Formula, Space group, Case, Functional, Result
platinum palladium silicide (PtPdSi2), "P21/m, No. 11", -, r²SCAN+rVV10, DOS near E_F (about ±0.2 eV) 0.229 states/eV per atom
hafnium aluminum boride (Hf2AlB6), "P6/mmm, No. 191", "(10-10) facet, 13.9 Å slab", optB88-vdW, DOS near E_F (about ±0.2 eV) 0.288 states/eV per atom
Nb-W compound NbW, "Amm2, No. 38", "(110) facet, 8.3 Å slab", r²SCAN, DOS near E_F (about ±0.2 eV) 0.863 states/eV per atom
Ti-Ta-Ru-Al compound Ti2TaRu6Al3, "P-3m1, No. 164", "(10-10) facet, 7.4 Å slab", HSE06, DOS near E_F (about ±0.2 eV) 0.435 states/eV per atom
Au2Al, Cmc21, "(110) surface, 9.6 Å film", HSE06, DOS near E_F (about ±0.2 eV) 0.206 states/eV per atom
B2CNdRh2(100) slab, "I4/mmm, No. 139", 5.7 Å slab, vdW-DF2, DOS near E_F (about ±0.2 eV) 0.957 states/eV per atom; spin polarization near the Fermi level 65.14 %; largest atomic spin magnetic moment 3.156 μB
strontium lead germanide (Sr2PbGe2), "Cmmm, No. 65", -, rev-vdW-DF2, DOS near E_F (about ±0.2 eV) 0.398 states/eV per atom
GeLa3S2(11-20) slab, "P-3m1, No. 164", 6.4 Å slab, LDA, DOS near E_F (about ±0.2 eV) 0.853 states/eV per atom
LuCo2Ge2, I4/mmm, "(100) surface, 5.8 Å film", r²SCAN+rVV10, DOS near E_F (about ±0.2 eV) 0.748 states/eV per atom
Hf-In compound HfIn2, -, "(010) slab, thickness of about 14 Å, with substitution of the outermost In by Al", r²SCAN, DOS near E_F (about ±0.2 eV) 0.342 states/eV per atom
Y-Au-Ag compound Y3Au2Ag3, "P-62m, No. 189", "(10-10) facet, 6.4 Å slab", WC, DOS near E_F (about ±0.2 eV) 0.730 states/eV per atom
Zr4ZnInC2, P-6m2, "(11-20) surface, 6.6 Å film", HSE06, DOS near E_F (about ±0.2 eV) 0.481 states/eV per atom